Calculated properties

In6PdBa (P4/mmm)
functional: r2SCAN
plasma energy ħω_p: 5.1 eV
Fermi-surface rms of the electron group velocity: 0.93 ×10⁶ m/s
Allen–Dynes logarithmically averaged phonon energy: 8.7 meV
ħω̄_2: 11 meV
λ⟨(ħω)²⟩: 45 meV²
energy below which phonons contribute 50% of the EPC constant λ: 9.1 meV

Pd6MnV (P4/mmm)
functional: PBEsol
plasma frequency per spin channel: 2.1 eV
per-spin electronic density of states D(EF): 0.30 per eV per atom
spin-resolved e–ph coupling parameter, either spin: 0.20
transport EPC parameter in each spin channel: 0.22

famatinite Cu3SbS4 (I-42m)
functional: PBEsol with spin–orbit coupling
plasma frequency along the a axis: 2.0 eV
plasma frequency ωp along c: 1.5 eV

L12 ScIr3 (Pm-3m)
functional: r2SCAN
plasma energy ħω_p: 6.4 eV
Fermi-surface rms of the electron group velocity: 0.45 ×10⁶ m/s
total density of states at EF (spin up + spin down): 1.19 per eV per atom
Eliashberg coupling constant λ: 0.87
λtr: 0.89
energy below which phonons contribute 50% of the transport coupling constant λtr: 14 meV

Sn2PdRhBa (P4/nmm)
functional: r2SCAN
plasma energy ħω_p: 4.0 eV
Fermi-surface rms of the electron group velocity: 0.58 ×10⁶ m/s
total density of states at EF (spin up + spin down): 0.43 per eV per atom
Eliashberg coupling constant λ: 0.35
λtr: 0.34
energy below which phonons contribute 50% of the transport coupling constant λtr: 9.4 meV

PdNdGe2 (Cmcm)
functional: r2SCAN
plasma energy ħω_p: 4.6 eV
Fermi-surface rms of the electron group velocity: 0.71 ×10⁶ m/s
Allen–Dynes logarithmically averaged phonon energy: 11 meV
ħω̄_2: 13 meV
λ⟨(ħω)²⟩: 93 meV²
energy below which phonons contribute 50% of the EPC constant λ: 10 meV

Al4RhLaSi2 (P4/mmm)
functional: r2SCAN
plasma frequency along the a axis: 4.1 eV
plasma frequency ωp along c: 3.1 eV

TaW (Cmmm)
functional: r2SCAN
plasma energy ħω_p: 7.8 eV
Fermi-surface rms of the electron group velocity: 0.71 ×10⁶ m/s
total density of states at EF (spin up + spin down): 0.76 per eV per atom
Eliashberg coupling constant λ: 0.45
λtr: 0.42
energy below which phonons contribute 50% of the transport coupling constant λtr: 18 meV

Nb4Mo3Ru (Pmmm)
functional: r2SCAN
plasma energy ħω_p: 6.0 eV
Fermi-surface rms of the electron group velocity: 0.66 ×10⁶ m/s
Allen–Dynes logarithmically averaged phonon energy: 22 meV
ħω̄_2: 24 meV
λ⟨(ħω)²⟩: 170 meV²
energy below which phonons contribute 50% of the EPC constant λ: 24 meV

Al4Ni2ZrSc (Amm2)
functional: r2SCAN
plasma energy ħω_p: 3.3 eV
Fermi-surface rms of the electron group velocity: 0.51 ×10⁶ m/s
total density of states at EF (spin up + spin down): 0.26 per eV per atom
Eliashberg coupling constant λ: 0.17
λtr: 0.19
energy below which phonons contribute 50% of the transport coupling constant λtr: 20 meV

Sc4HfN4 (R-3m)
functional: r2SCAN
plasma energy ħω_p: 3.7 eV
Fermi-surface rms of the electron group velocity: 0.42 ×10⁶ m/s
total density of states at EF (spin up + spin down): 0.37 per eV per atom
Eliashberg coupling constant λ: 0.37
λtr: 0.41
energy below which phonons contribute 50% of the transport coupling constant λtr: 39 meV

α-Pd3Mg (I4/mmm)
functional: r2SCAN
plasma energy ħω_p: 4.3 eV
Fermi-surface rms of the electron group velocity: 0.31 ×10⁶ m/s
Allen–Dynes logarithmically averaged phonon energy: 12 meV
ħω̄_2: 14 meV
λ⟨(ħω)²⟩: 75 meV²
energy below which phonons contribute 50% of the EPC constant λ: 12 meV

AlZn2Rh4Ti (P4/mmm)
functional: r2SCAN
plasma frequency along the a axis: 3.9 eV
plasma frequency ωp along c: 4.3 eV

Li2Nd2Si3 (Cmcm)
functional: r2SCAN
plasma energy ħω_p: 1.8 eV
Fermi-surface rms of the electron group velocity: 0.44 ×10⁶ m/s
total density of states at EF (spin up + spin down): 0.13 per eV per atom
Eliashberg coupling constant λ: 0.17
λtr: 0.17
energy below which phonons contribute 50% of the transport coupling constant λtr: 23 meV

Pt2YSrAs2 (P6_3/mmc)
functional: PBEsol with spin–orbit coupling
plasma energy ħω_p: 3.7 eV
Fermi-surface rms of the electron group velocity: 0.57 ×10⁶ m/s
total density of states at EF (spin up + spin down): 0.35 per eV per atom
Eliashberg coupling constant λ: 0.47
λtr: 0.45
energy below which phonons contribute 50% of the transport coupling constant λtr: 9.2 meV

Ti3B4 (Immm)
functional: r2SCAN
plasma energy ħω_p: 4.1 eV
Fermi-surface rms of the electron group velocity: 0.46 ×10⁶ m/s
total density of states at EF (spin up + spin down): 0.30 per eV per atom
Eliashberg coupling constant λ: 0.22
λtr: 0.25
energy below which phonons contribute 50% of the transport coupling constant λtr: 39 meV

Ti6O (P-31c)
functional: r2SCAN
plasma energy ħω_p: 2.2 eV
Fermi-surface rms of the electron group velocity: 0.22 ×10⁶ m/s
total density of states at EF (spin up + spin down): 0.56 per eV per atom
Eliashberg coupling constant λ: 0.48
λtr: 0.45
energy below which phonons contribute 50% of the transport coupling constant λtr: 20 meV

Pd5TlP (P4/mmm)
functional: PBEsol with spin–orbit coupling
plasma frequency along the a axis: 2.9 eV
plasma frequency ωp along c: 3.8 eV

Cu4KS3 (P4/mmm)
functional: r2SCAN
plasma energy ħω_p: 2.2 eV
Fermi-surface rms of the electron group velocity: 0.28 ×10⁶ m/s
Allen–Dynes logarithmically averaged phonon energy: 11 meV
ħω̄_2: 16 meV
λ⟨(ħω)²⟩: 72 meV²
energy below which phonons contribute 50% of the EPC constant λ: 10 meV

NiSbSe (P2_13)
functional: r2SCAN
plasma energy ħω_p: 2.9 eV
Fermi-surface rms of the electron group velocity: 0.34 ×10⁶ m/s
total density of states at EF (spin up + spin down): 0.55 per eV per atom
Eliashberg coupling constant λ: 0.27
λtr: 0.27
energy below which phonons contribute 50% of the transport coupling constant λtr: 16 meV

bcc Fe (Im-3m)
functional: PBEsol
majority-spin plasma energy: 5.8 eV
majority-spin electronic density of states N_↑(EF): 0.69 per eV per atom
electron-phonon coupling strength in the majority-spin channel: 0.31
majority-spin transport electron-phonon coupling constant: 0.33
plasma frequency of the minority-spin carriers: 4.0 eV
density of states at the Fermi energy in the minority spin channel: 0.25 per eV per atom

ScGe2 (Cmcm)
functional: r2SCAN
plasma energy ħω_p: 5.6 eV
Fermi-surface rms of the electron group velocity: 0.77 ×10⁶ m/s
total density of states at EF (spin up + spin down): 0.37 per eV per atom
Eliashberg coupling constant λ: 0.50
λtr: 0.53
energy below which phonons contribute 50% of the transport coupling constant λtr: 17 meV

ScZr2N3 (Immm)
functional: r2SCAN
plasma energy ħω_p: 6.9 eV
Fermi-surface rms of the electron group velocity: 0.93 ×10⁶ m/s
total density of states at EF (spin up + spin down): 0.25 per eV per atom
Eliashberg coupling constant λ: 0.53
λtr: 0.66
energy below which phonons contribute 50% of the transport coupling constant λtr: 34 meV

NbP (P-6m2)
functional: r2SCAN
plasma frequency along the a axis: 1.9 eV
plasma frequency ωp along c: 2.6 eV